{"formula": "gas-phase dissociative ionization e⁻ + TiCpCl → TiCl⁺ + Cp + 2 e⁻", "xc": "r²SCAN-D4//ωB97X-D3(BJ)", "remark": "not checked against measurements", "reaction threshold energy from thermochemistry at 0 K [eV]": 11.62}
{"formula": "the gas-phase dissociative ionization e⁻ + Cp → C5H4⁺ (SMILES [C]1C=CC=C1) + H + 2 e⁻", "case": "parent molecule: cyclopentadienyl radical", "xc": "r²SCAN-D4//ωB97X-D3(BJ)", "remark": "not checked against measurements", "reaction threshold energy from thermochemistry at 0 K [eV]": 13.07}
{"formula": "appearance of Cl⁺ from gaseous SF₅Cl under electron impact (co-products: SF₅ + 2 e⁻)", "xc": "ωB97M-V//ωB97X-D3(BJ)", "remark": "not checked against measurements", "reaction threshold energy from thermochemistry at 0 K [eV]": 15.49}
{"formula": "gas-phase electron-impact dissociative ionization e + W(CO)₄(NH₃) → W(CO)₄⁺ + NH₃ + 2e", "xc": "ωB97M-V//ωB97X-D3(BJ)", "remark": "not checked against measurements; far from the other functionals", "reaction threshold energy from thermochemistry at 0 K [eV]": 9.34}
{"formula": "the gas-phase dissociative ionization e⁻ + ZrF2Cl2 → ZrF2Cl⁺ + Cl + 2 e⁻", "xc": "ωB97M-V//ωB97X-D3(BJ)", "remark": "not checked against measurements", "reaction threshold energy from thermochemistry at 0 K [eV]": 12.90}
{"formula": "gas-phase electron-impact dissociative ionization MoCl(NH₂) + e⁻ → NH₂⁺ + MoCl + 2e⁻", "xc": "ωB97M-V//ωB97X-D3(BJ)", "remark": "not checked against measurements", "reaction threshold energy from thermochemistry at 0 K [eV]": 14.47}
{"formula": "gas-phase ion-pair formation e⁻ + HfF2(NMe2) → HfF(NMe2)⁺ + F⁻ + e⁻", "xc": "PBE0-D3(BJ)//ωB97X-D3(BJ)", "remark": "not checked against measurements", "reaction threshold energy from thermochemistry at 0 K [eV]": 9.89}
{"formula": "gas-phase ion-pair formation e⁻ + BCl2(dmp) → BCl2⁻ + dmp⁺ (rearranged) + e⁻", "case": "dmp: 3-dimethylaminopropyl", "xc": "r²SCAN-D4//ωB97X-D3(BJ)", "remark": "not checked against measurements", "reaction threshold energy from thermochemistry at 0 K [eV]": 8.98}